First-principles data

cubic Sn3PbTe4 (Pm-3m, No. 221) (under 6 GPa) was studied in SCAN, where its mean atomic volume equals 29.1 Å3/atom. Sc4P3S (Cmmm) (-1.6% biaxial strain in the (100) plane) was studied in r2SCAN+D3(BJ)-ATM, where its mean atomic volume equals 17.9 Å3/atom. tetragonal HfPdCo (I4mm, No. 107) was studied in PET-OMat-S (machine-learned potential), where its elastic stiffness constant C44 equals 50.34 GPa, its Voigt-Reuss-Hill Poisson ratio ν_VRH equals 0.371, its polycrystalline P-wave velocity equals 4.029 km/s, its transverse elastic wave velocity in the polycrystal equals 1.823 km/s and its θD from elastic constants equals 244.2 K. rhombohedral NiV2MoO6 (R3, No. 146) was studied in DFT (PBEsol) (remark: not the ground state), where its formation energy from the elements equals -1.89 eV/atom. orthorhombic Sr4Ti4O11 (Amm2, No. 38) was studied in MACE-MPA-0 (machine-learned potential), where its mean atomic volume equals 13.1 Å3/atom. Within DFT-LDA, tetragonal Cs2CuAuC4 (P4/mmm, No. 123) is found to have a calculated band gap Eg of 1.60 eV. tetragonal KGaGeO4 (I-4, No. 82) (uniaxial [110] strain of -3%, laterally clamped) was studied in DFT (r2SCAN) (remark: doubtful), where its hole effective mass mh* harmonically averaged over directions equals 3.991 m_e. tetragonal Mn3Si4 (I4/mmm, No. 139) (ferromagnetic order) was studied in DFT (PBEsol), where its lattice parameter along the a axis equals 2.874 Å, its c equals 18.41 Å, its density equals 6.055 g/cm3 and its mean NN distance equals 2.362 Å.